Task: estimate the r2SCAN meta-GGA result for Ir1 S1 Sn1 (P2$_1$/c) (at 600 K).
Answer: lattice heat conductivity 4.8 W/m·K, k$_L$ (no isotope scattering) 4.9 W/m·K, phonon thermal conductivity κ$_{ph}$ in grains of size 100 nm 3.1 W/m·K, phonon thermal diffusivity 2.3 mm²/s, isochoric heat capacity per unit volume 2.13 MJ/(m³ K) and heat-capacity-weighted mean anharmonic linewidth relative to frequency (%) 1.3